DFT results

According to M05, trigonal WMo3S6Te2 [P3m1, trigonal] ((0001)-plane biaxial strain: -1.2%) has a calculated E_gap of 1.72 eV.
At the CAM-B3LYP level, tetragonal In2Al3PAs4 [I-4m2, tetragonal] (P = 6 GPa) shows a calculated lowest direct bandgap of 4.642 eV.
According to MACE-MPA-0 (machine-learned potential), tetragonal Ca2SeH2 [I4/mmm, tetragonal] has an incompressibility of 52 GPa.
According to optB88-vdW, monoclinic Cu2CdPbS2Se2 [C2, monoclinic] (remark: doubtful: it includes the strain energy of another functional's geometry) has a heat of formation of -0.36 eV atom⁻¹.
According to r²SCAN, tetragonal KCuGaBO4 [I-4, tetragonal] has a volume of 10.8 Å³ per atom.
At the HSE06 level, rhombohedral K2FBr [R-3m, rhombohedral] shows a volume of 27.2 Å³ per atom.
According to r²SCAN, orthorhombic ReRh2 [Cmcm, orthorhombic] (P = 7.5 GPa) has a lowest zone-centre optic mode frequency (negative when imaginary) of 105.6 cm^-1.
According to r²SCAN, monoclinic Mg4ZnCdS6 [C2/m, monoclinic] (P = 10 GPa) (remark: without LO-TO splitting) has a highest-frequency Γ mode without LO–TO splitting of 421 cm^-1.